Simulation summary

[r²SCAN+rVV10] interstitial B at the coincidence interface of Pnma NiSi(010) with two sheets of graphene, most stable interstitial site that displaces no host atom, one solute atom per 1.13 nm², matched at 4:21 surface cells, rotated by 12.6°, graphene strained by 2.4% and 1% (remark: not checked against measurements; an idealized interface, with no sites tried inside the graphene): segregation energy relative to an interstitial site in bulk NiSi (negative = favourable) = -1.83 eV
[DFT (PBEsol)] interstitial B at the coincidence interface of Pnma NiSi(010) with Ta-terminated WC-type TaN(0001), one solute atom per 1.42 nm², matched at 5:19 surface cells, rotated by 7.4°, TaN strained by 3.5% and -3% (remark: not checked against measurements; an idealized interface, with no sites tried inside the TaN): energy of the solute at its most stable segregation site minus that at an interstitial site in bulk NiSi = -2.14 eV